Compound  Symmetry  System  Method  Remark  Result
MoSeTe  P63mc  -  PET-OMAD-S+D3(BJ) (machine-learned potential)  -  lowest optical-branch frequency at the BZ center (negative for an imaginary mode) 38.15 cm-1
In2SbBi(010) surface  P21/m  9.7 Å slab  GGA-PBEsol  doubtful  density of electronic states g(E) within roughly 0.2 eV on either side of the Fermi level 0.358 states/eV per atom
InGaSeTe  P3m1  -  HSE06@PBE  doubtful: the gap is so narrow that the bands may be crossed or inverted  calculated direct gap Eg,dir 0.177 eV
Al5PAs2Sb2  P1  S-on-As substitution (S_{As}) (site 1 of 2), 1 out of 6  LDA  doubtful  M_tot per cell 0.000 μB; maximum spin magnetic moment on a single atom 0.000 μB